With DFT (r2SCAN), we obtain for Si on Hf's site next to Si on Hf's site in HfO2 (Pca21) (charge -2, C1 symmetry, local vibrational mode: the 2nd highest of 7) (remark: its lab check passed, but had no case like this) an isotopic shift of the harmonic frequency on replacing both ²⁸Si atoms of the defect with ³⁰Si of -7.5 1/cm and a ¹⁶O → ¹⁸O isotope shift of the harmonic frequency for an O atom 1.64 Å from the defect Si atom of -13.3 1/cm. With DFT (r2SCAN), we obtain for C on O's site next to W on Hf's site in HfZrO4 (Pc) (polar orthorhombic phase, Hf and Zr in alternate (001) planes, charge -2, at a 4-fold site of O, C1 symmetry, local vibrational mode: the only one, mainly a stretch of W-C) (remark: its lab check passed, but had no case like this) a change in harmonic wavenumber when the defect's carbon-12 atom is replaced by carbon-13 of -32.8 1/cm. With DFT (r2SCAN), we obtain for a carbon–carbon defect pair (C_Si–C_Si) in 4H-silicon carbide (P63mc) (4H polytype, charge +1, C1 symmetry, local vibrational mode: the highest of 5) (remark: may lie within the host's longitudinal optical band) a Δω_harm (¹²C→¹³C at both defect C atoms) of -20.3 1/cm. With DFT (r2SCAN), we obtain for a hydrogen–lanthanum defect pair (H_i–La_Hf) in hafnium silicate (I41/amd) (charge 0, C1 symmetry, local vibrational mode: the highest of 4, mainly a stretch of O-H) (remark: rough, as the stretch pulls hard on its neighbours) a Δω_harm (H→D at the defect) of -876.5 1/cm, a harmonic H/D frequency ratio with the defect's H replaced by D of 1.373 and a ¹⁶O → ¹⁸O isotope shift of the harmonic frequency for an O atom 0.99 Å from the defect H atom of -10.5 1/cm. With DFT (r2SCAN), we obtain for Mg on Ga's site next to Si on Ga's site in zinc-blende GaAs (F-43m) (charge 0, Cs symmetry, local vibrational mode: the 3rd highest of 6) a harmonic vibrational frequency shift on substituting ³⁰Si for the defect's ²⁸Si of -10.0 1/cm. With DFT (r2SCAN), we obtain for a nitrogen–aluminum defect pair (N_O–Al_Y) in C-type yttrium oxide (charge +4, C1 symmetry, local vibrational mode: the 6th highest of 6) (remark: its lab check passed, but had no case like this) a harmonic wavenumber shift Δν for ¹⁵N-for-¹⁴N substitution at the defect's nitrogen atom of -2.8 1/cm. Calculations on Si on In's site next to a vacancy of P in zinc-blende InP (F-43m) (charge 0, Cs symmetry, local vibrational mode: the 4th highest of 6, in a phonon gap) with DFT (r2SCAN) (remark: its lab check passed, but had no case like this) yield a harmonic vibrational frequency shift on substituting ³⁰Si for the defect's ²⁸Si of -4.1 1/cm. With DFT (r2SCAN), we obtain for a silicon–lanthanum defect pair (Si_Zr–La_Zr) in m-zirconia (charge -1, C1 symmetry, local vibrational mode: the 2nd highest of 3, mainly a stretch of O-Si) (remark: its lab check passed, but had no case like this) a harmonic vibrational frequency shift on substituting ³⁰Si for the defect's ²⁸Si of -8.6 1/cm and a ¹⁶O → ¹⁸O isotope shift of the harmonic frequency for an O atom 1.65 Å from the defect Si atom of -19.1 1/cm. With DFT (r2SCAN), we obtain for an yttrium–carbon defect pair (Y_Al–C_Al) in alpha-alumina (R-3c) (charge -1, C1 symmetry, local vibrational mode: the highest of 2 found about its light atoms) (remark: its lab check passed, but had no case like this; the structure may be metastable in r2SCAN) a change in harmonic wavenumber when the defect's carbon-12 atom is replaced by carbon-13 of -28.0 1/cm and a ¹⁶O → ¹⁸O isotope shift of the harmonic frequency for an O atom 1.46 Å from the defect C atom of -6.6 1/cm. Calculations on B on Ge's site next to interstitial F in diamond-cubic Ge (Fd-3m) (at the measured lattice, charge 0, Cs symmetry, local vibrational mode: the highest of 4, mainly a stretch of F-B) with DFT (r2SCAN) yield a Δω_harm (¹¹B→¹⁰B at defect B) of 23.2 1/cm. With DFT (r2SCAN), we obtain for a hydrogen–hydrogen defect pair (H_i–H_i) in zinc selenide (charge 0, D2d symmetry, local vibrational mode: the highest of 3, mainly a stretch of H-H) a deuterium isotope shift of the vibrational frequency in the harmonic approximation (both defect H atoms replaced by D) of -1241.9 1/cm and a harmonic frequency ratio r = ω(H,H)/ω(D,D) for the doubly deuterated defect of 1.414. With DFT (r2SCAN), we obtain for a tellurium–carbon defect pair (Te_As–C_As) in CuAu-I ordered In0.5Ga0.5As (P-4m2) (In and Ga in alternate (001) planes (the real alloy is mostly random), charge 0, Cs symmetry, local vibrational mode: the highest of 3, mainly a stretch of Ga-C) a change in harmonic wavenumber when the defect's carbon-12 atom is replaced by carbon-13 of -21.0 1/cm. With DFT (r2SCAN), we obtain for a silicon–nitrogen defect pair (Si_Al–N_O) in rhombohedral lanthanum aluminate (R-3c) (charge +4, C1 symmetry, local vibrational mode: the highest of 5 found about its light atoms) (remark: its lab check passed, but had no case like this) a harmonic vibrational frequency shift on substituting ³⁰Si for the defect's ²⁸Si of -12.4 1/cm, a harmonic wavenumber shift Δν for ¹⁵N-for-¹⁴N substitution at the defect's nitrogen atom of -3.0 1/cm and a ¹⁶O → ¹⁸O isotope shift of the harmonic frequency for an O atom 1.60 Å from the defect Si atom of -9.7 1/cm. With DFT (r2SCAN), we obtain for a nitrogen–aluminum defect pair (N_O–Al_Ge) in alpha-quartz germanium dioxide (charge +1, C1 symmetry, local vibrational mode: the 3rd highest of 5 found about its light atoms, in a phonon gap) (remark: its lab check passed, but had no case like this) a harmonic wavenumber shift Δν for ¹⁵N-for-¹⁴N substitution at the defect's nitrogen atom of -3.4 1/cm. With DFT (r2SCAN), we obtain for S on N's site next to a vacancy of Ga in wurtzite GaN (P63mc) (charge -1, C1 but nearly Cs symmetry, local vibrational mode: the 2nd highest of 4, in a phonon gap) (remark: its lab check passed, but had no case like this) an isotopic shift of the harmonic frequency on replacing the defect's ³²S with ³⁴S of -5.1 1/cm. With DFT (r2SCAN), we obtain for a hydrogen–sodium defect pair (H_i–Na_Mg) in magnesium oxide (charge 0, Cs symmetry, local vibrational mode: the 2nd highest of 3, a bend or wag of H across its bond to O) a Δω_harm (H→D at the defect) of -315.9 1/cm and a harmonic H/D frequency ratio with the defect's H replaced by D of 1.368.